Simulation summary

When CrNb2Ta3C6 (P3m1) (-4.5% strain along [1-100], no Poisson relaxation) is calculated with MS-PBEl, the magnetic moment per atom is 0.17 μB/atom.
When La2CaGeO6 (R-3) is calculated with r2SCAN, the bulk modulus is 141 GPa.
We ran PBEsol on BiAlS (Cmc21) and found that its average volume per atom is 26.8 Å³/atom.
We ran v2-sregTM on ZrCdSi2O7 (C2) and found that its strong-absorption onset (α = 10 μm⁻¹) is 5.011 eV, its reflectance (589 nm) is 9.819 %, its refractive index at 589 nm is 1.913, its k (589 nm) is 0.000, its refractive index at 193 nm is 1.891 and its k (193 nm) is 0.666.
We ran EAM (force field) on Mo3Ta4 (C2/m) (+1% biaxial (001) strain at constant perpendicular cell length) and found that its strain energy is 5.017 meV atom⁻¹ and its average of the two in-plane principal stresses (tension taken as positive) is 4.649 GPa.
When Ni2Ru3Mo5 (Cm) (external pressure of 7.5 GPa) is calculated with PET-OMat-S (machine-learned potential), the average volume per atom is 13.8 Å³/atom.
When GaRu8Ge2 (Immm) is calculated with PET-OMat-S (machine-learned potential) (remark: without LO-TO splitting), the highest-frequency Γ mode without LO–TO splitting is 255 1/cm.
We ran r2SCAN on Pb4CdTe5 (P-6m2) and found that its formation enthalpy is -0.37 eV atom⁻¹.
When Sr2SnPtO6 (Fm-3m) is calculated with optB88-vdW, the calculated band gap E_g is 0.00 eV.
When ordered Zr0.5Ti0.5N (C2/m) is calculated with PBEsol, the average volume per atom is 10.6 Å³/atom.
We ran r2SCAN on Hg2ZrSb (I-4m2) and found that its Θ_D (elastic) is 182.4 K.
We ran r2SCAN+D3(BJ) on C14H4Te12 (P-1) (external pressure of 1.5 GPa) (remark: doubtful: the gap is so narrow that the bands may be crossed or inverted) and found that its calculated band gap E_g is 0.12 eV.
We ran WC on AlGaPAs (P3m1) (+3% (0001) biaxial strain) and found that its average volume per atom is 22.9 Å³/atom.
We ran PBEsol+SOC on Mn2LaGeSi (I4mm) ((001)-layered antiferromagnetic order) and found that its magnetic moment per atom is 0.00 μB/atom.
When Pt5Cr (P4/mmm) (+0.5% (001) biaxial strain) is calculated with vdW-DF2, the magnetic moment per atom is 0.18 μB/atom.
When Au4Ni (I4/mmm) is calculated with MACE-MPA-0 (machine-learned potential), the lowest q = 0 optical phonon frequency ν_opt (minus sign if imaginary) is 46.40 1/cm.